Relaxed structures from a DFT study of C on P's site next to P on In's site in InP (F-43m)

They can include metastable forms and reference structures, such as a clean host or a free molecule. Learned potentials proposed many of the starting structures, and made any amorphous part.

A periodic cell (CIn127P128, charge -1), relaxed in r2SCAN:
256
Lattice="-11.8135 11.8135 11.8135 11.8135 -11.8135 11.8135 11.8135 11.8135 -11.8135" pbc="T T T"
In 11.854 8.942 -8.942
In 8.94 11.855 -8.94
P 7.389 7.389 -7.389
P 13.279 7.412 -7.411
P 10.35 10.351 -7.411
P 7.41 13.28 -7.41
In 5.911 5.912 -5.912
In 11.819 5.925 -5.925
In 8.876 8.877 -5.931
In 14.765 8.857 -5.918
In 5.923 11.819 -5.924
In 8.856 14.766 -5.917
P 7.377 4.429 -4.428
P 13.287 4.437 -4.436
P 4.428 7.378 -4.428
P 10.333 7.388 -4.437
P 7.387 10.334 -4.437
P 4.436 13.288 -4.436
In 5.891 2.954 -2.954
In 11.816 2.955 -2.955
In 2.954 5.892 -2.954
In 8.857 5.909 -2.957
In 14.77 5.904 -2.954
In 5.909 8.858 -2.957
In 11.812 8.86 -2.958
In 2.955 11.817 -2.955
In 8.86 11.813 -2.958
In 5.903 14.77 -2.954
In 17.734 2.94 -2.94
In 2.94 17.734 -2.94
P 7.376 1.477 -1.476
P 13.291 1.475 -1.474
P 19.218 1.474 -1.474
P 4.369 4.369 -1.468
P 10.336 4.431 -1.478
P 16.247 4.427 -1.476
P 1.476 7.376 -1.476
P 7.359 7.359 -1.472
P 13.29 7.383 -1.478
P 4.431 10.337 -1.478
P 10.327 10.328 -1.476
P 1.474 13.292 -1.474
P 7.382 13.291 -1.478
P 4.426 16.247 -1.476
P 1.473 19.219 -1.474
C 1.44 1.439 -1.438
P 0.434 0.435 -0.435
In 2.797 2.797 -0.134
In 5.89 -0.001 0.002
In 11.815 -0.005 0.005
In 17.735 0.004 -0.004
In 8.857 2.95 -0.004
In 14.77 2.954 0.006
In -0.002 5.89 0.002
In 5.864 5.865 -0.007
In 11.813 5.907 0.001
In 8.845 8.846 -0.001
In 2.949 8.857 -0.004
In -0.006 11.815 0.005
In 5.906 11.814 0.001
In 11.808 11.809 -0.002
In 2.954 14.77 0.006
In 0.004 17.736 -0.004
P 1.397 -1.332 1.333
P -1.335 1.398 1.335
P 4.375 1.475 1.429
P 1.474 4.375 1.429
P 7.376 -1.477 1.477
P 13.289 -1.486 1.486
P 19.224 -1.463 1.463
P 10.336 1.476 1.478
P 16.248 1.476 1.478
P 7.373 4.422 1.472
P 13.292 4.437 1.484
P -1.477 7.376 1.477
P 4.421 7.374 1.472
P 10.334 7.381 1.479
P 1.475 10.336 1.478
P 7.381 10.334 1.479
P -1.486 13.29 1.486
P 4.437 13.293 1.484
P 1.475 16.248 1.478
P -1.464 19.225 1.463
In 17.744 -2.937 2.937
In 2.913 -0.031 2.903
In -0.033 2.914 2.904
In 5.864 2.941 2.914
In 2.941 5.864 2.914
In -2.937 17.744 2.937
In 5.896 -2.955 2.955
In 11.815 -2.968 2.968
In 8.853 -0.002 2.953
In 14.771 -0.001 2.954
In 11.812 2.956 2.955
In 17.73 2.953 2.957
In -2.956 5.896 2.956
In 8.851 5.901 2.951
In 14.765 5.921 2.969
In -0.002 8.854 2.953
In 5.901 8.851 2.951
In 11.811 8.861 2.96
In -2.969 11.815 2.968
In 2.955 11.813 2.955
In 8.86 11.812 2.96
In -0.001 14.772 2.953
In 5.92 14.766 2.969
In 2.952 17.731 2.957
P 7.382 -4.432 4.432
P 4.415 -1.471 4.417
P 10.334 -1.48 4.433
P 16.25 -1.48 4.426
P 1.473 1.474 4.409
P 7.36 1.48 4.409
P 13.291 1.477 4.431
P -1.472 4.416 4.417
P 4.421 4.422 4.421
P 10.335 4.434 4.432
P 16.244 4.432 4.432
P -4.432 7.383 4.432
P 1.479 7.36 4.409
P 7.381 7.382 4.431
P -1.48 10.334 4.432
P 4.433 10.335 4.432
P 10.336 10.337 4.438
P 1.476 13.292 4.431
P 4.432 16.245 4.432
P -1.48 16.251 4.426
P 13.285 -4.455 4.455
P 13.293 7.405 4.454
P -4.455 13.286 4.455
P 7.404 13.293 4.454
In 5.914 -5.913 5.914
In 11.82 -5.95 5.95
In 8.862 -2.962 5.912
In 14.77 -2.956 5.904
In 0.004 0.004 5.891
In 5.896 -0.005 5.896
In 11.812 0 5.907
In 2.94 2.941 5.893
In 8.844 2.952 5.893
In 14.767 2.957 5.91
In -5.914 5.915 5.914
In -0.006 5.897 5.896
In 5.899 5.9 5.899
In 11.808 5.917 5.917
In 2.951 8.845 5.893
In -2.963 8.863 5.912
In 8.857 8.858 5.917
In -5.95 11.82 5.95
In 0 11.812 5.907
In 5.917 11.808 5.917
In 11.812 11.812 5.924
In -2.956 14.771 5.904
In 2.956 14.768 5.91
P 7.392 -7.392 7.392
P 13.281 -7.445 7.446
P 4.432 -4.432 7.382
P 10.341 -4.44 7.392
P 1.475 -1.477 7.379
P 7.381 -1.478 7.38
P 13.291 -1.477 7.383
P -1.478 1.476 7.379
P 4.426 1.476 7.38
P 10.329 1.48 7.377
P -4.432 4.432 7.382
P 1.475 4.427 7.38
P 7.381 4.431 7.381
P 13.289 4.434 7.387
P -7.392 7.392 7.392
P -1.479 7.382 7.38
P 4.431 7.382 7.381
P 10.341 7.396 7.398
P -4.44 10.342 7.392
P 1.479 10.329 7.377
P 7.396 10.342 7.398
P -7.445 13.282 7.445
P -1.478 13.292 7.383
P 4.433 13.29 7.387
In 8.899 -5.95 8.873
In 5.92 -2.969 8.862
In 11.817 -2.957 8.864
In 2.954 -0.006 8.857
In 8.858 -0.001 8.858
In -0.006 2.954 8.857
In 5.903 2.954 8.857
In 11.807 2.957 8.859
In -2.969 5.921 8.862
In 2.953 5.904 8.857
In 8.856 5.917 8.861
In -5.95 8.899 8.873
In -0.001 8.858 8.858
In 5.916 8.857 8.861
In 11.78 8.91 8.9
In -2.957 11.818 8.864
In 2.956 11.808 8.859
In 8.909 11.781 8.9
In 11.948 -9.018 9.018
In -9.017 11.948 9.018
P 10.384 -7.439 10.339
P 7.404 -4.453 10.334
P 4.437 -1.484 10.334
P 10.335 -1.477 10.338
P 1.474 1.474 10.335
P 7.382 1.478 10.337
P -1.485 4.437 10.334
P 4.435 4.436 10.339
P 10.335 4.435 10.338
P -4.454 7.405 10.334
P 1.477 7.383 10.337
P 7.409 7.409 10.347
P -1.478 10.336 10.338
P 4.434 10.336 10.338
P -7.439 10.385 10.339
P 10.477 10.477 10.416
In 8.91 -8.9 11.846
In 5.917 -5.917 11.819
In 2.955 -2.955 11.814
In 8.86 -2.96 11.816
In 5.906 -0.001 11.813
In -2.956 2.956 11.814
In 2.954 2.955 11.811
In 8.86 2.958 11.814
In -5.918 5.918 11.819
In -0.002 5.907 11.813
In 5.923 5.924 11.808
In -8.901 8.911 11.845
In -2.96 8.861 11.816
In 2.958 8.86 11.814
In 8.939 8.939 11.772
P 7.396 -7.398 13.285
P 4.433 -4.432 13.292
P 1.475 -1.478 13.291
P 7.381 -1.479 13.293
P -1.478 1.476 13.291
P 4.431 1.478 13.291
P -4.432 4.434 13.292
P 1.477 4.431 13.291
P 7.387 4.437 13.294
P -7.399 7.397 13.285
P -1.48 7.381 13.293
P 4.437 7.388 13.294
In 5.901 -2.95 14.776
In 2.949 0.004 14.77
In 0.004 2.95 14.77
In 5.909 2.957 14.77
In -2.951 5.901 14.776
In 2.957 5.909 14.77
P 4.428 4.428 16.25
P 4.421 -1.471 16.254
P 1.476 1.477 16.251
P -1.472 4.422 16.254
In 2.954 2.954 17.736
In 2.94 -2.914 17.764
In -2.914 2.941 17.764
P 1.474 -1.429 19.253
P -1.429 1.475 19.254
